r2SCAN predicts that RbInI4O12 (C2, No. 5) (ε_biax = +1% in the (001) plane, all other strains zero) has an energy relative to the unstrained cell of 0.216 meV/atom and a mean in-plane stress, positive in tension of 0.535 GPa.